First-principles data

SrMg6Ga2 [P4/mmm], neutral Sr vacancy, 36-atom cell, from the pure elements by GGA-PBEsol => defect formation enthalpy ΔHf 3.18 eV
Hf2ZrS2Se4 [#12] by HSE06+D3 => average layer spacing d_avg 6.260 Å
Rb2RuCl4Br2 [I4/mmm], (100) surface, 10.7 Å film by GGA-PBEsol => net magnetization 0.22 μB per atom
Ca4MnCoTa2O12 [P-1] by r²SCAN => computed band gap Eg 0.00 eV
Ti4AlSb, slab model of the (110) surface, about 10 Å thick (on the ordered crystal's own axes), with Ta for the outermost Ti by r²SCAN => DOS near EF (about ±0.2 eV) 1.048 states/eV per atom
Y2Cu2O5(010) surface [#12], 5.8 Å film by r2SCAN+rVV10+SOC => VBM depth below vacuum 4.34 eV
CaZn2GaAl(100) surface [#119], 10.1 Å film by r2SCAN+SOC (remark: doubtful) => DOS near EF (about ±0.2 eV) 0.369 states/eV per atom
PdPtS4 [#43] by LDA (remark: doubtful: it includes the strain energy of another functional's geometry) => formation energy referenced to the Pnnm phases of PtS2 and PdS2 19.32 meV per atom